gas-phase ligand exchange between NbF5 and SiH2Cl2 to form NbHF4 and SiHCl2F by PW6B95-D3(BJ)//ωB97X-D3(BJ) (remark: not checked against measurements) -> enthalpy change of the reaction at 298 K 16.5 kJ mol⁻¹
gas-phase reaction ZrCl3(NiPr2) → ZrHCl3 + iPrN=CMe2 by PBE0-D3(BJ) (remark: not checked against measurements) -> reaction enthalpy ΔHr at T = 298 K 226.2 kJ mol⁻¹, ΔS(298 K, 1 bar) for the reaction 197 J/(mol K)
gas-phase protolysis CoCp2 + CH3OH → Co(CH3O)Cp + CpH by r²SCAN-D4//ωB97X-D3(BJ) (remark: the same calculation in ωB97M-V missed its lab check on transition metals' reaction enthalpies) -> enthalpy change of the reaction at 298 K 125.8 kJ mol⁻¹
the gas-phase oxidative addition MoCl4 + Si2H6 → Mo(SiH3)2Cl4 by PW6B95-D3(BJ)//ωB97X-D3(BJ) (remark: the same calculation in ωB97M-V missed its lab check on transition metals' reaction enthalpies) -> enthalpy change of the reaction at 298 K 92.0 kJ mol⁻¹